Calculated properties

Calculations on F on O's site next to a vacancy of O in bixbyite In2O3 [Ia-3] (charge +1) with DFT (r2SCAN) (remark: such values missed their lab check, which had only other elements) yield an In 3d binding energy shift relative to defect-free bulk in the initial-state approximation (single atom 1.3 Å from the defect centre) of 0.89 eV, an initial-state ΔE_B(In 3d) w.r.t. perfect crystal (avg. of 2 atoms at r = 3.0 Å from defect center, lower-valued of 2 site types at this r) of 0.59 eV, a mean In 3d BE shift vs. defect-free bulk in the initial-state approximation (2 atoms 3.0 Å from the defect centre, higher-valued of 2 groups at this distance) of 0.64 eV, an In 3d binding energy shift relative to defect-free bulk in the initial-state approximation (single atom 3.7 Å from the defect centre) of 0.55 eV and an In 3d binding energy shift relative to defect-free bulk in the initial-state approximation (single atom 3.9 Å from the defect centre) of 0.62 eV.